{"compound": "K2PrZr(PO4)3", "space_group": "No. 198", "method": "r2SCAN", "nearest-neighbour P–O distance [angstrom]": 1.52, "nearest-neighbour Zr–O distance [angstrom]": 2.07, "nearest-neighbour Pr–O distance [angstrom]": 2.37, "nearest-neighbour K–O distance [angstrom]": 2.80}
{"compound": "RbK2YbV2O8", "space_group": "No. 164", "method": "r2SCAN", "nearest-neighbour V–O distance [angstrom]": 1.65, "nearest-neighbour Yb–O distance [angstrom]": 2.21, "nearest-neighbour K–O distance [angstrom]": 2.60, "nearest-neighbour Rb–O distance [angstrom]": 3.07}
{"compound": "C6H11N7O4", "space_group": "P-1", "method": "r²SCAN+rVV10", "nearest-neighbour H–O distance [angstrom]": 0.97, "nearest-neighbour H–N distance [angstrom]": 1.01, "nearest-neighbour C–O distance [angstrom]": 1.24, "nearest-neighbour C–N distance [angstrom]": 1.33, "dNN(C–C) [angstrom]": 1.39}
{"compound": "RbCmP4O12", "space_group": "No. 15", "method": "r2SCAN", "nearest-neighbour P–O distance [angstrom]": 1.48, "nearest-neighbour distance d(Cm–O) [angstrom]": 2.43, "nearest-neighbour Rb–O distance [angstrom]": 2.88}
{"compound": "La2PdAl3", "space_group": "No. 194", "method": "r2SCAN", "nearest-neighbour Pd–Al distance [angstrom]": 2.73, "dNN(La–La) [angstrom]": 3.16}
{"compound": "LiTl2CuTe2", "space_group": "No. 72", "method": "r²SCAN+rVV10", "nearest-neighbour Cu–Te distance [angstrom]": 2.69, "nearest-neighbour Li–Te distance [angstrom]": 2.79, "nearest-neighbour Tl–Te distance [angstrom]": 3.34}
{"compound": "La8FeSn2", "space_group": "No. 12", "method": "r2SCAN", "nearest-neighbour La–Fe distance [angstrom]": 2.51, "dNN(La–La) [angstrom]": 2.98, "nearest-neighbour La–Sn distance [angstrom]": 3.40}
{"compound": "CuNiMnTe3", "space_group": "P21/m", "method": "r²SCAN+rVV10", "nearest-neighbour Ni–Te distance [angstrom]": 2.50, "nearest-neighbour Cu–Te distance [angstrom]": 2.59, "nearest-neighbour Ni–Mn distance [angstrom]": 2.68}
{"compound": "C15H15ClCuN3", "space_group": "No. 36", "method": "r²SCAN+rVV10", "nearest-neighbour H–C distance [angstrom]": 1.08, "nearest-neighbour N–C distance [angstrom]": 1.35, "nearest-neighbour N–Cu distance [angstrom]": 1.98, "nearest-neighbour Cu–Cl distance [angstrom]": 2.43}
{"compound": "ZnRh3O6", "space_group": "Cmmm", "method": "r2SCAN", "nearest-neighbour Rh–O distance [angstrom]": 1.90, "nearest-neighbour Zn–O distance [angstrom]": 2.10}
{"compound": "C15H22O2", "space_group": "C2", "method": "r²SCAN+rVV10", "nearest-neighbour C–H distance [angstrom]": 1.09, "nearest-neighbour C–O distance [angstrom]": 1.23, "dNN(C–C) [angstrom]": 1.35}
{"compound": "Ca2Sb2O2Se3", "space_group": "No. 12", "method": "r2SCAN", "nearest-neighbour Sb–O distance [angstrom]": 1.98, "nearest-neighbour Ca–O distance [angstrom]": 2.33, "nearest-neighbour Sb–Se distance [angstrom]": 2.80}
{"compound": "blue vitriol (CuSO4·5H2O)", "method": "r²SCAN+U+rVV10", "nearest-neighbour H–O distance [angstrom]": 0.97, "nearest-neighbour S–O distance [angstrom]": 1.48, "nearest-neighbour Cu–O distance [angstrom]": 1.92}
{"compound": "Y2CuSn", "space_group": "No. 38", "method": "r2SCAN", "nearest-neighbour Cu–Sn distance [angstrom]": 2.74, "nearest-neighbour Y–Cu distance [angstrom]": 3.07}
{"compound": "YPSe2S2", "space_group": "No. 2", "method": "r²SCAN+rVV10", "nearest-neighbour P–S distance [angstrom]": 2.01, "nearest-neighbour P–Se distance [angstrom]": 2.22, "nearest-neighbour Y–S distance [angstrom]": 2.72}
{"compound": "Pd2Zn5", "space_group": "No. 127", "method": "r2SCAN", "dNN(Zn–Zn) [angstrom]": 2.62, "nearest-neighbour Pd–Zn distance [angstrom]": 2.64}
{"compound": "Ti2Nb5Ru", "space_group": "Pbam", "method": "r2SCAN", "nearest-neighbour Ti–Ru distance [angstrom]": 2.65, "dNN(Nb–Nb) [angstrom]": 2.77}
{"compound": "Sc3Pd5In", "space_group": "No. 193", "method": "r2SCAN", "nearest-neighbour Sc–Pd distance [angstrom]": 2.59, "dNN(In–In) [angstrom]": 2.82, "dNN(Pd–Pd) [angstrom]": 2.82}
{"compound": "scheelite-type KReO4", "method": "r2SCAN", "nearest-neighbour Re–O distance [angstrom]": 1.73, "nearest-neighbour K–O distance [angstrom]": 2.77}
{"compound": "Na3(CO3)F", "space_group": "No. 167", "method": "r2SCAN", "nearest-neighbour C–O distance [angstrom]": 1.29, "nearest-neighbour Na–F distance [angstrom]": 2.30}
{"compound": "C24H24FeN6O2S2", "space_group": "No. 2", "method": "r²SCAN+rVV10", "nearest-neighbour H–O distance [angstrom]": 1.01, "nearest-neighbour H–C distance [angstrom]": 1.08, "nearest-neighbour N–C distance [angstrom]": 1.18, "dNN(C–C) [angstrom]": 1.38, "nearest-neighbour C–S distance [angstrom]": 1.62, "nearest-neighbour N–Fe distance [angstrom]": 2.07}
{"compound": "Ba3Mg7Ag4", "space_group": "No. 12", "method": "r2SCAN", "nearest-neighbour Mg–Ag distance [angstrom]": 2.82, "nearest-neighbour Ba–Ag distance [angstrom]": 3.42}
{"compound": "Rb3PaO4", "space_group": "No. 65", "method": "r2SCAN", "nearest-neighbour Pa–O distance [angstrom]": 2.03, "nearest-neighbour Rb–O distance [angstrom]": 2.79}
{"compound": "TlNiCl3", "space_group": "No. 194", "method": "r²SCAN+U", "nearest-neighbour Ni–Cl distance [angstrom]": 2.41, "nearest-neighbour Tl–Cl distance [angstrom]": 3.44}
{"compound": "Cs2AmBr5", "space_group": "No. 62", "method": "r²SCAN+rVV10", "nearest-neighbour Am–Br distance [angstrom]": 2.79, "nearest-neighbour Cs–Br distance [angstrom]": 3.56}
{"compound": "LaPd3Zn9", "space_group": "No. 12", "method": "r2SCAN", "dNN(Zn–Zn) [angstrom]": 2.56, "nearest-neighbour Pd–Zn distance [angstrom]": 2.59, "nearest-neighbour La–Zn distance [angstrom]": 3.15}
{"compound": "WP2O7", "space_group": "No. 4", "method": "r²SCAN+U", "nearest-neighbour P–O distance [angstrom]": 1.49, "nearest-neighbour W–O distance [angstrom]": 1.99}
{"compound": "BaBi4Cu3O12", "space_group": "No. 204", "method": "r2SCAN", "nearest-neighbour Cu–O distance [angstrom]": 1.94, "nearest-neighbour Bi–O distance [angstrom]": 2.25, "nearest-neighbour Ba–O distance [angstrom]": 2.94}
{"compound": "Ni5Sb(PO4)6", "space_group": "No. 146", "method": "r²SCAN+U", "nearest-neighbour P–O distance [angstrom]": 1.49, "nearest-neighbour Sb–O distance [angstrom]": 1.92, "nearest-neighbour Ni–O distance [angstrom]": 1.96}
{"compound": "LaMn2SiC", "space_group": "No. 63", "method": "r2SCAN", "nearest-neighbour Mn–C distance [angstrom]": 1.90, "nearest-neighbour Mn–Si distance [angstrom]": 2.52, "nearest-neighbour La–C distance [angstrom]": 2.74}
{"compound": "Rb2HgF8", "space_group": "No. 12", "method": "r2SCAN", "dNN(F–F) [angstrom]": 1.42, "nearest-neighbour Hg–F distance [angstrom]": 2.07, "nearest-neighbour Rb–F distance [angstrom]": 2.83}
{"compound": "Mg4NiCu2", "space_group": "R-3m", "method": "r2SCAN", "nearest-neighbour Mg–Cu distance [angstrom]": 2.57, "nearest-neighbour Mg–Ni distance [angstrom]": 2.68}